LAK run on PbPd5P (space group P4/mmm, #123) finished: enthalpy of formation = -0.39 eV atom⁻¹
DFT (r2SCAN) run on Cu3K2RbSb2 (space group R-3m, #166) finished: enthalpy of formation = -0.30 eV atom⁻¹
MS0 run on CdAu2SiSe4 (space group I-42m, #121) finished: enthalpy of formation = -0.18 eV atom⁻¹
TM run on RuSi (space group P63/mmc, #194) finished: enthalpy of formation = -0.44 eV atom⁻¹ [expt.: RuSi (phase not stated): formation enthalpy = -67 kJ/mol, or -0.347 eV/atom (298 K)]